DFT results

1. La4SnSbTe2 (P2/m, #10), in the La4SnAsTe2 lattice: r2SCAN meta-GGA elastic Debye temperature 230.3 K
2. La2ScAlO6 (C2/m, #12): HSE06 hybrid DFT density 6.171 g/cm³, mean distance to the nearest neighbour 2.024 Å, lattice constant a 9.558 Å, lattice constant b 5.513 Å, lattice constant c 5.561 Å, β of the conventional cell 125.1 °
3. Sr4Zr3O10 (I4/mmm, #139), +3% uniaxial deformation along [100], cell otherwise fixed: SevenNet-l3i5+D3(BJ) (machine-learned potential) energy relative to the unstrained cell 11.24 meV/atom, uniaxial stress, positive in tension 7.616 GPa
4. MoRhCo6 (P4/mmm, #123): DFT (PBEsol) (remark: doubtful) net magnetic moment 0.7 μB per atom
5. BaCoZn3 (Pm-3m): rMS-RPBEl volume 21 Å³ per atom
6. Y3GaSe2 (Immm, #71): MGGAC density of states within about 0.4 eV of the Fermi level 0.216 states/eV per atom
7. PbZn7S7Se (P3m1, #156): B3PW91 computed band gap 1.6 eV
8. CsAgSe (Cmcm): r2SCAN meta-GGA lowest optical phonon at the zone centre (negative if imaginary) 20.34 cm⁻¹